Formula, Symmetry, Functional, Remark, Energy of mixing from Ta3N5 and Nb3N5 in the Cmcm structure [meV/atom]
orthorhombic TaNb2N5 (tantalum niobium nitride), #36, DFT (r2SCAN), doubtful: it includes the strain energy of another functional's geometry, 2.204